Computed values

monoclinic ordered GaP₀.₇₅As₀.₂₅ [Cm, No. 8], +1.5% [010] uniaxial strain by SCAN => hole effective mass (harmonic mean over directions) 0.203 m_e
orthorhombic RuCoPtNi [Pmmm, No. 47] by PBEsol (remark: doubtful) => magnetization M 0.7 μB/atom
rhombohedral CrAuO₂ [R3̄m, No. 166], under 10 GPa pressure by LDA => magnetization M 0.7 μB/atom
HoCo4B4 [P42/nmc] by PBE => cell volume per atom 10 Å³ per atom
hexagonal close-packed zinc by r²SCAN => density of states within about 0.2 eV of the Fermi energy 0.190 states/eV per atom, average vF 14.31 10⁵ m/s
monoclinic ordered W₀.₅Mo₀.₅S₁.₅Se₀.₅ [Cm, No. 8] by GFN1-xTB (tight binding) (remark: doubtful: it relaxed to a cell whose proportions differ from the given one's by over 8%) => effective mass of electrons 0.75 m_e
hexagonal Co₄C₂AsCl [P6̄m2, No. 187], under 8 GPa pressure by PBEsol => computed band gap 0.0 eV
hexagonal RuTaCN [P6₃mc, No. 186], cell parameters taken from RuMoCN by r²SCAN => density of states within about 0.2 eV of the Fermi energy 0.627 states/eV per atom